Simulation summary

* otherwise H-saturated Si(001)(2×1) containing rebonded SB steps, reaction GeH4(g) → GeH3* + H* (dissociative adsorption) at the two atoms of the upper terrace's last dimer (bare Si and bare Si), cell cross-section 4.73 nm² parallel to the surface: rev-vdW-DF2//r2SCAN+rVV10 (remark: not checked against measurements) binding energy before reaction (negative if bound) -0.22 eV, reaction energy with the separated reactants as the zero of energy, to the product -2.20 eV
* α-cristobalite SiO2(101) slab terminated with F at an areal density of 4.9 nm⁻², etch step (*O)SiF3 + CHF3(g) → *OCHF2 + SiF4(g) (CHF3 breaking the last Si-O back bond; once the site has reacted with 2 HF), computational cell spanning 1.63 nm² in the surface plane: RPBE//r2SCAN+rVV10 (remark: not checked against measurements) binding energy of the reactant to the surface (negative if bound) 0.15 eV, reaction energy from separated reactants to separated products -0.13 eV, energy of reaction from infinitely separated reactants to surface-bound products prior to desorption 0.06 eV, desorption energy of the gas-phase product -0.19 eV
* otherwise H-covered Si(001)-2×1, reaction Ge2H6(g) → GeH3* + GeH3* (dissociative adsorption; GeH3 goes to the Si atom and GeH3 to the Ge atom) at the two atoms of one dimer (bare Si and bare Ge), 2.36 nm² cell: rev-vdW-DF2//r2SCAN+rVV10 (remark: not checked against measurements) binding energy before reaction (negative if bound) -0.51 eV, reaction energy at the most stable site found, from separated reactants to product -2.17 eV
* β-Si3N4(0001) with 6.0 NH2 and 6.0 NH per nm², reaction N-H* + SiH2(NHtBu)2 → N-SiH(NHtBu)2* + H2 (first ligand exchange), 1.50 nm² cell: rev-vdW-DF2//r2SCAN+rVV10 (remark: not checked against measurements) initial-state adsorption energy ΔE_ads (negative if energetically favourable) -0.56 eV, reaction energy from separated reactants to separated products -1.02 eV, net energy change for adsorption plus surface reaction, starting from separated reactants and excluding product desorption -1.09 eV, desorption energy of the gas-phase product 0.08 eV
* Ge(110) surface covered with adsorbed chlorine, reaction SiH2Cl2(g) + Cl* → H* + SiHCl3(g) (exchange with a surface group; the two bonds swap partners) at a surface Ge atom, cell cross-section 1.36 nm² parallel to the surface: ωB97M-V//r2SCAN+rVV10 with a CCSD(T) cluster correction (remark: not checked against measurements; includes the strain of a crowded layer) binding energy before reaction (negative if bound) -0.34 eV, reaction energy from separated reactants to separated products -0.70 eV, E_rxn with the gaseous product still adsorbed, relative to the separated reactants -1.08 eV, desorption energy of the gaseous product 0.38 eV